First-principles data

* VWSn (I4/mmm), (110) slab, 4.5 Å thick layer: DFT (r2SCAN) (remark: doubtful) vacuum work function 4.7 eV
* La4Ni3Sb8 (P-4m2), neutral antimony vacancy defect (site 3 of 4), calculated in a cell of 30 atoms: PBEsol+DMFT largest local d moment surviving at long times in the paramagnet 0.097 Bohr magnetons, largest instantaneous d-shell magnetic moment 0.967 Bohr magnetons
* MgSn3Zn2O6 (Cm): DD-RSH-CAM calculated maximum gap around the Fermi energy 3.842 eV, calculated energy gap between occupied and unoccupied states 3.842 eV
* Zr2TiPtSi4 (Pm), neutral zirconium on the titanium site, 32-site supercell, all Δμ = 0 relative to the elemental phases: DFT (r2SCAN) energy of formation 0.1 eV
* HfPtSi (Pnma), Mn substituting for Si, 1 in 8: hybrid DFT (HSE06) (remark: doubtful: the moment doesn't fit the electron count, so bands are partly filled on this k-mesh) calculated energy gap between occupied and unoccupied states 0.000 eV, total spin magnetic moment of the cell 3.5 Bohr magnetons, largest local magnetic moment (spin contribution) 3.977 Bohr magnetons
* ordered Zr0.5Ti1.5CS (P3m1), neutral zirconium vacancy defect, 32-site supercell, all Δμ = 0 relative to the elemental phases: AM05 (remark: doubtful: it includes the strain energy of another functional's geometry) energy of formation 5.1 eV
* CaMnCl6, 2D form: WC largest local magnetic moment (spin contribution) 2.782 Bohr magnetons
* Sr3SnGe2F18 (Immm): hybrid DFT (HSE06) average bond length from Ge to its 6 closest atoms 1.804 Å